A surface Co atom (bonded to 9 Co, and to Ta of the adsorbate; 0.2 Å below the adsorbate-free surface's top heavy atom) beside the adsorbed product of the step TaCl5 → TaCl4* + Cl* on Co(0001) (clean surface) (adsorbed at an areal density of 1.19/nm²) was studied in PBEsol ΔSCF on r2SCAN+rVV10 geometries (remark: its lab check passed, but had no case like this; the product may have lower forms; about the mean of a spin-split line), where its Co 2p3/2 chemical shift referenced to the substrate's own Co 2p3/2 line equals 0.29 eV.